Calculated properties

- orthorhombic Ag₂CdTiSe₂Te₂ (No. 42): r²SCAN average electron effective mass 0.90 mₑ
- tetragonal VNO (No. 109): rev-vdW-DF2 average electron effective mass 0.41 mₑ
- rhombohedral Sn₃AsO₄F₃ (No. 146): HSE06 average electron effective mass 1.00 mₑ
- monoclinic Sr₂GaBiO₆ (No. 12): HSE06 average electron effective mass 0.36 mₑ
- Ca2MgBiAs (Cmc21): r²SCAN average electron effective mass 0.34 mₑ
- CaS2 (C2/c): PBEsol (remark: doubtful) average electron effective mass 0.25 mₑ
- tetragonal MgAlNS (No. 123): WC (remark: doubtful: the gap is so narrow that the bands may be inverted) average electron effective mass 0.07 mₑ
- tetragonal LiCuAl₂S₄ (No. 82): PBEsol average electron effective mass 0.43 mₑ
- tetragonal AuInS₂ (No. 115): HSE06 average electron effective mass 0.06 mₑ
- cubic LiScAuTl (No. 216): TASK average electron effective mass 0.71 mₑ
- orthorhombic ordered Mg₀.₈Zn₀.₂O (No. 71): MS2 average electron effective mass 0.33 mₑ
- tetragonal AgAuGa₂Se₄ (No. 82): HISS average electron effective mass 0.10 mₑ